{"compound": "Cs2NaZnF6", "space_group": "Fm-3m", "system": "at 4 GPa", "method": "r2SCAN", "remark": "without LO-TO splitting", "maximum zone-center phonon frequency (no LO-TO splitting) [cm^-1]": 437}
{"compound": "Co3 Ni1 Si4", "space_group": "No. 146", "method": "r2SCAN", "mass per unit volume [g/cm³]": 6.787, "average nearest-neighbour interatomic distance [Å]": 2.303, "cell length a [Å]": 6.211, "c [Å]": 7.642, "⟨d⟩ from the Ni site to its 13 NNs [Å]": 2.518}
{"compound": "Ag1 Al2 Ni1 Ru1", "space_group": "No. 107", "system": "+2.25% biaxial strain in the (001) plane", "method": "r2SCAN", "intraband plasma frequency ωp (isotropic average) [eV]": 4.864, "intraband plasma frequency ωp (E ∥ ab) [eV]": 5.103, "Drude plasma energy ħω_p along the c axis [eV]": 4.348, "(ρλ)_avg over directions [10⁻¹⁶ Ω m²]": 12.62, "bulk resistivity × MFP, basal plane [10⁻¹⁶ Ω m²]": 11.29, "ρλ figure of merit for c-axis transport [10⁻¹⁶ Ω m²]": 16.51}
{"compound": "Hf2Al", "space_group": "P63/mmc", "method": "HSE06", "mean atomic volume [Å3/atom]": 19.9}